{"formula": "monoclinic hafnium dioxide", "case": "complex of a Cu interstitial defect and Y substituting for Hf, defect charge of -2", "xc": "r2SCAN meta-GGA", "atoms-in-molecules (AIM) charge of one oxygen atom 3.7 Å from the defect's center [e]": -1.30, "atoms-in-molecules (AIM) charge of one hafnium atom 3.9 Å from the defect's center [e]": 2.47, "atoms-in-molecules (AIM) charge of one oxygen atom 4.2 Å from the defect's center [e]": -1.31, "atoms-in-molecules (AIM) charge of one oxygen atom 4.6 Å from the defect's center [e]": -1.30}
{"formula": "monoclinic ZrO2", "sg": "P21/c", "case": "C on O's site next to Y on Zr's site, charge -1, on the O site with 4 Zr at 2.15 to 2.27 Å", "xc": "r2SCAN meta-GGA", "atoms-in-molecules (AIM) charge of one oxygen atom 2.3 Å from the defect's center [e]": -1.36, "atoms-in-molecules (AIM) charge of one oxygen atom 2.4 Å from the defect's center [e]": -1.36, "atoms-in-molecules (AIM) charge of one zirconium atom 2.6 Å from the defect's center [e]": 2.48, "atoms-in-molecules (AIM) charge of one zirconium atom 2.7 Å from the defect's center [e]": 2.51, "O QTAIM charge (single atom, 2.7 Å from the defect centre, lower-valued of 2 site types there) [e]": -1.32, "Bader charge on a single O atom at 2.7 Å from the defect centre, the higher of 2 distinct values there [e]": -1.16}
{"formula": "α-Al₂O₃(11̄02) after hydroxylation, with 4.1 OH/nm² in terminal and 4.1 OH/nm² in bridging positions", "case": "surface O atom (bonded to H and Al, and to Al of the adsorbate; accepting an H bond from O; level with the adsorbate-free surface's top heavy atom) beside reacted AlMe3 (split into C2H6Al (on Al and O) and CH3 (on Al)), θ = 0.82 nm⁻²", "xc": "r2SCAN on r2SCAN+rVV10 geometries", "remark": "other products may be lower", "ground-state Bader charge of O [e]": -1.48, "net Bader charge of the core-ionized oxygen atom, core-hole charge included [e]": -0.89}
{"formula": "clean wz-ZnO(101̄0) surface", "case": "surface O atom (bonded to 3 Zn, and to Si of the adsorbate; 0.2 Å above the adsorbate-free surface's top heavy atom) beside reacted SiMe3Cl (split into C3H9Si (on O) and Cl (on Zn)), θ = 0.75 nm⁻²", "xc": "r2SCAN on r2SCAN+rVV10 geometries", "remark": "other products may be lower", "ground-state Bader charge of O [e]": -1.47, "net Bader charge of the core-ionized oxygen atom, core-hole charge included [e]": -0.91}
{"formula": "(101) surface of α-cristobalite SiO₂ with a single-silanol density of 4.9 nm⁻²", "case": "surface O atom (bonded to Si, and to Ru of the adsorbate; 0.4 Å below the adsorbate-free surface's top heavy atom) beside the adsorbed product of the step O-Ru(EtCp)* + H2O + H2O → O-Ru(OH)* + EtCpH + H2O (earlier: Ru(EtCp)(dmpd) binds at O-H and loses dmpd as Hdmpd; dmpd = 2,4-dimethylpentadienyl), θ = 0.61 nm⁻²", "xc": "r2SCAN on r2SCAN+rVV10 geometries", "remark": "the product may have lower forms", "ground-state Bader charge of O [e]": -1.38, "net Bader charge of the core-ionized oxygen atom, core-hole charge included [e]": -0.82, "O local magnetic moment (spin part, ground state) [μ_B]": 0.14, "spin magnetic moment localised on the oxygen site with the core-level vacancy present [μ_B]": 0.04}
{"formula": "β-gallia", "case": "complex of a vacant Ga site and Hf substituting for Ga, q = -2, 4-fold coordinated Ga site, host Ga–O bond lengths 1.84–1.87 Å", "xc": "r2SCAN meta-GGA", "q_Bader(O) averaged over 2 atoms 2.0 Å from the defect center [e]": -1.30, "q_Bader(O) averaged over 4 atoms 2.1 Å from the defect center [e]": -1.31, "q_Bader(Ga) averaged over 4 atoms 2.9 Å from the defect center [e]": 1.97, "q_Bader(Ga) averaged over 3 atoms 3.4 Å from the defect center [e]": 1.92, "q_Bader(O) averaged over 2 atoms 3.8 Å from the defect center [e]": -1.27}